According to ωB97M-V//ωB97X-D3(BJ), gas-phase fragmentation of the ZrClBr⁻ anion to Cl⁻ and neutral ZrBr (remark: not checked against measurements; a ground state's spin is unsure) has a fragmentation energy at 0 K of 3.36 eV.
At the LDA level, anatase-phase TiO₂ in which 1 Ca and 2 Ta replace Ti atoms in a cell of 16 formula units (lowest-energy configuration found, relaxed to zero stress, space group P1, parent anatase axes with a ≤ b, single domain at 0 K and constant strain) (remark: the same calculation in r2SCAN+rVV10 missed its lab check; the cell is polar, so this may be a frozen ferroelectric's response) shows an effective k value along a over ±1 MV/cm of 68.2, a field-induced polarization along a at 1 MV/cm (stiffer sense) of 5.16 μC cm⁻², an energy storage density at 1 MV/cm along the a axis, in the stiffer sense of 2.40 J/cm³, a ΔPa at E = 1 MV/cm (softer polarity) of 6.75 μC cm⁻² and a stored energy density ∫E dP from 0 to 1 MV/cm along a, in the softer sense of 2.81 J/cm³.
According to transition-state theory on r²SCAN+rVV10, one Ar atom in amorphous organosilicate dielectric (SiCOH) with a CH₂ bridge fraction of 0.25 (model composition Si₃₂C₁₆O₄₈H₃₂) (bottleneck ring of one model cell (11 Si, 3 C, 8 O), center-to-nearest-atom distance 0.89 Å in the undisturbed glass, minimum contact distance 2.37 Å (Ar···H)) (remark: not checked against measurements; the glass is a bond-switching model; may hold only below about 10^5 Pa; uncertain by an order of magnitude or more; a real film may be far more permeable) has a decadic logarithm of the gas permeability coefficient in mol·m⁻¹·s⁻¹·Pa⁻¹ for that cell at infinite dilution and 25 °C of -33.4.
According to ωB97M-V/SMD//B3LYP-D4 with no outer waters and a literature proton hydration energy, the aqueous equilibrium [SeO2(OH)]⁻ ⇌ [SeO3]²⁻ + H⁺ (remark: this method missed its lab check; the method's mean absolute error on like measurements is 4.1 log units) has a dissociation constant (pKa, 25 °C) of 14.4 and a standard Gibbs free energy of reaction at 25 °C of 82.0 kJ mol⁻¹.
At the harmonic transition-state theory on optB88-vdW//rev-vdW-DF2 level, the reaction CH2CHC(C)O* → CHCHC(C)O* + H* on Ru(10-15) (remark: the same calculation in rev-vdW-DF2 missed its lab check on barriers) shows a log₁₀ of the forward rate constant kf (s⁻¹) at 200 °C of 3.9, a log₁₀ of the forward rate constant kf (s⁻¹) at 300 °C of 5.5, a log₁₀ of the forward rate constant kf (s⁻¹) at 400 °C of 6.6 and a log10 of the site-normalized backward rate constant in s⁻¹ at unit coverages, 300 °C of 5.9.
At the r²SCAN+rVV10 level, the reaction Si-O + H2O → Si-OH + H-O of one molecule with one Si-O bond in OSG network (SiCOH) of composition Si₂₂C₂₂O₃₃H₆₆ with as many CH3 groups as silicon atoms (at one 1.65 Å bond picked for a low transition state and for a low product, with the attacked Si bonded to 3 O and 1 C, and the leaving O to 2 Si at an angle of 128° to the bond, at the transition state) (remark: the glass is a bond-switching model) shows a partial-Hessian imaginary frequency (remaining host atoms fixed) of 705 cm⁻¹, a distance between the attacked Si and the leaving O of 2.08 angstrom, a distance from the molecule-derived O to the attacked Si site of 1.79 angstrom, a separation between the incoming molecule's O and the transferred H of 1.12 angstrom and a d(O_leaving–H_transferred) of 1.29 angstrom.
According to rev-vdW-DF2, the reaction MoO2Cl2* + Si* → MoO2Cl* + SiCl* on Mo(110) precovered with 10.7 Si per nm² (1.12 nm² cell) (remark: this method missed its lab check on clean surfaces' barriers; an adsorbed state may be short-lived; the surface itself rearranges) has a reaction barrier referenced to the separately adsorbed reactants of 0.86 eV.
At the rev-vdW-DF2 level, the band of the antisymmetric C-H stretch of CH3 bonded to N (4 modes per cell) at the reacting site after the step O-H* + O-Hf(NEtMe)3* → (O)2Hf(NEtMe)2* + HNEtMe (earlier: Hf(NEtMe)4 binds at O-H and loses NEtMe as HNEtMe) on amorphous SiO₂ surface with 4.1 OH groups per nm² (computational cell 1.5 nm² in area) (remark: such values missed their lab check in r2SCAN+rVV10; one small patch, and a learned potential made the glass; the product may have lower forms) shows an intensity-weighted average harmonic wavenumber of 2934 cm⁻¹.
According to rev-vdW-DF2, SiH adsorption on Ru/Si-terminated CsCl-type RuSi(110) has a shortest Si–Ru bond length between adsorbate and surface of 2.33 angstrom, a minimum Si-Si bond length between adsorbate and surface of 2.53 angstrom and an intra-adsorbate Si–H bond length of 1.50 angstrom.
According to harmonic transition-state theory on RPBE//rev-vdW-DF2, CH₃C(CH₃)NCHCH(ads) → CH₃CCH₃(ads) + CHCHN(ads) on NiSi₂(111) with Si termination has a log₁₀ of the forward rate constant kf (s⁻¹) at 200 °C of 8.9, a log₁₀ of the forward rate constant kf (s⁻¹) at 300 °C of 9.8, a log₁₀ of the forward rate constant kf (s⁻¹) at 400 °C of 10.5 and a log10 of the site-normalized backward rate constant in s⁻¹ at unit coverages, 300 °C of 10.1.
At the r²SCAN level, a Zn atom (bonded to 4 O; to 5 O without the defect; 3.63 Å from the defect) at interstitial H (charge -1; as H on metal; nearest metals In at 1.7 Å, Ga at 2.9 Å, In at 2.9 Å, Ga at 3.4 Å and Ga at 3.5 Å) in reduced-density amorphous InGaZnO₄ (ρ = 5.53 g cm⁻³) (remark: such values missed their lab check; a learned potential made the glass; usually not the lowest form at this charge; includes a lasting rearrangement of the glass) shows a ⁶⁷Zn quadrupolar coupling constant C_Q of -17.0 MHz and a η (EFG) of 0.23.
At the r²SCAN level, Si substituting for Co at the coincidence interface of Si-terminated CoSi2(111) with Ta-terminated WC-type TaN(0001) (one antisite in an interface area of 0.86 nm², surface-cell ratio 7:12, relative rotation 10.9°, mismatch accommodated in TaN (-2.2%, -2.2%)) (remark: not checked against measurements; an idealized interface, with no sites tried inside the TaN) shows an energy of the solute at its most stable segregation site minus that on a substitutional site in bulk CoSi₂ of -0.36 eV.
At the r²SCAN level, Si on Ga's site in CuAu-I ordered InGaAs2 (P-4m2) (In and Ga in alternate (001) planes (the real alloy is mostly random), charge +1, atom: In with 4 As at 2.62 to 2.66 Å, 4.2 Å from the defect) shows an In Bader charge q (ground state) of 0.71 e and a Bader charge difference Δq of In (defective minus pristine crystal) of 0.00 e.
At the rev-vdW-DF2 level, the reaction CHOH* → COH* + H* on Si-terminated C49-TiSi2(021) (axes a < c < b) (remark: not checked against measurements) shows a ΔE_rxn (species adsorbed separately) of -0.01 eV.
According to r²SCAN+rVV10, polar Pca2₁ HfO₂ containing Sr on 3.12% of cation sites together with compensating O-site vacancies on 1.56% of O sites (ε = -3% (biaxial), (111) film, Hf₃₁SrO₆₃ SQS supercell, uniform P reversal, spacer and polar layers trading places) (remark: this method missed its lab check; real films switch at far lower fields) has an intrinsic coercive field for forward switching, from the steepest slope of the energy path of 11.1 MV/cm and an ideal coercive field from the steepest point of the switching energy profile, backward of 13.2 MV/cm.
At the optB88-vdW//r²SCAN+rVV10 level, the reaction O-H* + AsH3 → O-AsH2* + H2 on OH-terminated amorphous HfO₂ (6.7 OH nm⁻²) (1.19 nm² of surface per supercell) (remark: r2SCAN+rVV10 missed its lab check on barriers; a lower path may exist; one patch of a glass that a learned potential made) shows a reaction barrier from the adsorbed state of 2.28 eV and an apparent barrier (transition state vs. separated reactants) of 1.74 eV.